Simulation summary

With transition-state theory on r2SCAN+rVV10, we obtain for the etch step (*Si)SiF3 + H2O2(g) → *Si(OH) + SiF3(OH)(g) (H2O2 breaking the last Si-Si back bond; once the site has reacted with 2 HF) on Si(111) covered by 1 ML H (one per top Si atom) (cell area 1.15 nm²) (remark: this method missed its lab check on barriers; a lower path may exist) a common logarithm of the reaction frequency per free site in s⁻¹ at 25 °C, gas supplied at 1 Torr of -5.2, a common logarithm of the reaction frequency per free site in s⁻¹ at 250 °C, gas supplied at 1 Torr of -2.1, a common logarithm of the reaction frequency per free site in s⁻¹ at 600 °C, gas supplied at 1 Torr of -0.3, a log10 k (k in s⁻¹) at 25 °C, starting from the adsorbed state of 0.7, a log10 k (k in s⁻¹) at 250 °C, starting from the adsorbed state of 5.5 and a log10 k (k in s⁻¹) at 600 °C, starting from the adsorbed state of 8.0.

With transition-state theory on HSE06-D3(BJ)//r2SCAN+rVV10 with a CCSD(T) cluster correction, we obtain for the etch step (*O)3SiCl + HF(g) → (*O)3SiF + HCl(g) (HF replacing Cl) on α-cristobalite SiO2(101) with 4.9 single silanols per nm² (1.63 nm² cell) (remark: r2SCAN+rVV10 missed its lab check on barriers; a higher saddle may lie on the way) a decadic logarithm of the barrier-crossing frequency per vacant site in s⁻¹ from the gas at 1 Torr and 250 °C of -10.8, a decadic logarithm of the barrier-crossing frequency per vacant site in s⁻¹ from the gas at 1 Torr and 600 °C of -5.4, a log₁₀ of the surface reaction rate constant k (s⁻¹) from the adsorbed state at 25 °C of -21.3, a log₁₀ of the surface reaction rate constant k (s⁻¹) from the adsorbed state at 250 °C of -6.6 and a log₁₀ of the surface reaction rate constant k (s⁻¹) from the adsorbed state at 600 °C of 1.2.

Calculations on the reaction GaCl3(g) + H* → GaCl2* + HCl(g) (exchange with a surface group; the two bonds swap partners) at a surface Ge atom next to Ge on Si(001)-(2×1):H (surface supercell of 2.36 nm²) with transition-state theory on HSE06-D3(BJ)//r2SCAN+rVV10 (remark: not checked against measurements) yield a log10 of the number of barrier crossings per second per free site from the gas at 1 Torr, 400 °C of 0.1, a log10 of the number of barrier crossings per second per free site from the gas at 1 Torr, 600 °C of 0.7, a log10 of the number of barrier crossings per second per free site from the gas at 1 Torr, 800 °C of 1.1, a log10 of the number of barrier crossings per second per free site from the gas at 1 Torr, 1000 °C of 1.4, a log10 k (s⁻¹) for barrier crossing from the adsorbed state, 400 °C of 5.3 and a log10 k (s⁻¹) for barrier crossing from the adsorbed state, 600 °C of 7.1.